First-principles data

Q: What does DFT (r2SCAN) give for the neutral point defect V_Hf in ordered Hf₀.₅Zr₀.₅O₂ (space group Pc, monoclinic) (24-atom cell)?
A: The calculated widest gap near the Fermi level is 3.123 eV and the calculated gap between filled and empty levels is 0.359 eV.

Q: What does DFT (PBEsol) give for ordered Mg₀.₂₅Zn₀.₇₅Cl₂ (space group P1, triclinic)?
A: The calculated widest gap near the Fermi level is 4.265 eV and the calculated gap between filled and empty levels is 4.265 eV.